Computed values

Formula, Case, Functional, Remark, Result
amorphous oxide of In and Zn in the atomic ratio 2:1, "Zn atom (bonded to 4 O at 1.95 to 2.14 Å), defect-free quenched configuration #7", HSE06 on r2SCAN geometries, such values missed their lab check; a learned potential made the glass, C_Q(⁶⁷Zn) 33.2 MHz
amorphous oxide of Ga and Zn in the atomic ratio 1:2, "Zn atom (bonded to 4 O; 3.24 Å from the defect) at interstitial H (charge -1; as H on metal; nearest metals Zn at 1.6 Å, Zn at 2.0 Å, Zn at 2.7 Å, Zn at 2.9 Å and Zn at 3.0 Å)", HSE06 on r2SCAN geometries, such values missed their lab check; a learned potential made the glass; usually not the lowest form at this charge; includes a lasting rearrangement of the glass, C_Q(⁶⁷Zn) 37.6 MHz
amorphous oxide of In and Zn in the atomic ratio 1:1, "Zn atom (bonded to 4 O; 3.78 Å from the defect) at an O vacancy (charge 0; the missing O was bonded to 1 In and 3 Zn; nearest metals In at 1.9 Å, Zn at 2.0 Å, Zn at 2.3 Å, Zn at 2.4 Å and In at 2.9 Å)", r²SCAN, such values missed their lab check; a learned potential made the glass; it may ionize in a larger cell, C_Q(⁶⁷Zn) -31.1 MHz; electric-field-gradient (EFG) asymmetry η 0.27
amorphous Ga-Zn oxide (Ga:Zn = 1:5), "Zn atom (bonded to 4 O; 3.79 Å from the defect) at interstitial H (charge -1; as H on metal; nearest metals Zn at 1.6 Å, Zn at 1.8 Å, Zn at 3.0 Å, Zn at 3.0 Å and Zn at 3.2 Å)", HSE06 on r2SCAN geometries, such values missed their lab check; a learned potential made the glass; usually not the lowest form at this charge, C_Q(⁶⁷Zn) 10.8 MHz
amorphous In-Zn oxide (In:Zn = 1:5), "Zn atom (bonded to 4 O; 3.21 Å from the defect) at an O vacancy (charge 0; the missing O was bonded to 2 In and 2 Zn; nearest metals In at 1.7 Å, Zn at 1.9 Å, Zn at 2.1 Å, In at 2.9 Å and Zn at 3.2 Å)", LAK on r2SCAN geometries, such values missed their lab check; a learned potential made the glass; it may ionize in a larger cell, C_Q(⁶⁷Zn) 16.6 MHz
amorphous oxide of Ga and Zn in the atomic ratio 2:1, "Zn atom (bonded to 4 O; 3.28 Å from the defect) at interstitial H (charge -1; as H on metal; nearest metals Ga at 1.6 Å, Zn at 2.1 Å, Ga at 2.3 Å, Ga at 2.9 Å and Ga at 3.1 Å)", r²SCAN, such values missed their lab check; a learned potential made the glass; usually not the lowest form at this charge; includes a lasting rearrangement of the glass, C_Q(⁶⁷Zn) 29.6 MHz; electric-field-gradient (EFG) asymmetry η 0.54
amorphous oxide of Ga and Zn in the atomic ratio 1:1, "Zn atom (with a share of the trapped electrons; neighbours O at 2.00, 2.03 and 2.03 Å; nearest metal Ga at 2.36 Å; 2.88 Å from the defect) at interstitial H (charge -1; as a hydroxyl; nearest metals Ga at 2.5 Å, Ga at 2.6 Å, Zn at 2.6 Å, Zn at 2.9 Å and Zn at 3.4 Å)", LAK on r2SCAN geometries, such values missed their lab check; a learned potential made the glass; metals trap two of the electrons; includes a lasting rearrangement of the glass, C_Q(⁶⁷Zn) -17.0 MHz; electric-field-gradient (EFG) asymmetry η 0.23
amorphous In-Ga-Zn oxide (In:Ga:Zn = 2:1:3), "Zn atom (bonded to 4 O; 2.92 Å from the defect) at an O vacancy holding one H (charge +1; as H on metal; the missing O was bonded to 2 In, 1 Ga and 1 Zn; nearest metals Ga at 1.7 Å, In at 2.2 Å, In at 2.5 Å, Zn at 2.5 Å and Ga at 3.2 Å)", LAK on r2SCAN geometries, such values missed their lab check; a learned potential made the glass, C_Q(⁶⁷Zn) -20.4 MHz
amorphous oxide with a metal composition of In:Ga:Zn = 1:3:6, "Zn atom (bonded to 4 O at 1.93 to 2.05 Å), defect-free quenched configuration #8", r²SCAN, such values missed their lab check; a learned potential made the glass, C_Q(⁶⁷Zn) -17.8 MHz; electric-field-gradient (EFG) asymmetry η 0.82
amorphous In-Zn oxide (In:Zn = 1:2), "Zn atom (bonded to 4 O; 3.87 Å from the defect) at interstitial H (charge -1; as H on metal; nearest metals Zn at 1.7 Å, Zn at 1.7 Å, Zn at 2.6 Å, Zn at 2.7 Å and Zn at 2.9 Å)", LAK on r2SCAN geometries, such values missed their lab check; a learned potential made the glass; usually not the lowest form at this charge; includes a lasting rearrangement of the glass, C_Q(⁶⁷Zn) -25.1 MHz
amorphous In-Ga-Zn oxide (In:Ga:Zn = 2:1:1), "Zn atom (bonded to 5 O; 2.67 Å from the defect) at an O vacancy holding one H (charge -1; as H on metal; the missing O was bonded to 2 In and 1 Ga; nearest metals In at 2.0 Å, In at 2.1 Å, Ga at 2.1 Å, Zn at 2.7 Å and Zn at 3.2 Å)", HSE06 on r2SCAN geometries, "such values missed their lab check; a learned potential made the glass; it may ionize in a larger cell; metals trap two of the electrons, and in HSE06 such forms are almost never as stable as charge +1", C_Q(⁶⁷Zn) -3.6 MHz